Computed values

| formula | system | theory | remark | E(+2/+1) − E_V in terms of the 4H-SiC valence band edge [eV] | E(0/-1) − E_V in terms of the 4H-SiC valence band edge [eV] | E(0/-2) − E_V in terms of the 4H-SiC valence band edge [eV] | E(-1/-2) − E_V in terms of the 4H-SiC valence band edge [eV] |
|---|---|---|---|---|---|---|---|
| a Si dangling bond (backed by three C) with N in place of the Si near the interface of SiO2 on 4H-SiC(11-20) | 0.8 Å into the 4H-SiC from interface 2 | HISS | one site in one model; one charge is only metastable; the same calculation in HSE06 missed its lab check | -0.14 | 3.76 | 3.72 | 3.68 |